Calculations on CdHgTeSe [Pm] with DFT-PBE (remark: doubtful: it includes the strain energy of another functional's geometry) yield an energy of mixing from CdHgTe2 and CdHgSe2 in the P3m1 structure of 7.852 meV/atom.